Simulation summary

tetragonal NiCu₆Zn [P4/mmm] by SevenNet-0 (machine-learned potential) → formation enthalpy 0.0 eV/atom
tetragonal LaSnO₂Br [I4mm] by revTPSS → formation enthalpy -2.4 eV/atom
trigonal Ta₄Nb₅ [P-3m1] by SG4 → formation enthalpy 0.0 eV/atom
tetragonal ordered ZnS₀.₈Te₀.₂ [I-4] by DFT-LDA → formation enthalpy -0.8 eV/atom